[LAK on r2SCAN geometries] amorphous InGaZnO4, O atom (bonded to 1 In, 1 Ga and 2 Zn; to 1 In, 1 Ga and 1 Zn without the defect; 3.53 Å from the defect) at an O vacancy (charge 0; the missing O was bonded to 2 In and 1 Ga; nearest metals In at 1.9 Å, In at 1.9 Å, Ga at 3.0 Å, In at 3.1 Å and Ga at 3.5 Å) (remark: such values missed their lab check; a learned potential made the glass): ¹⁷O NMR quadrupolar coupling parameter C_Q = 3.37 MHz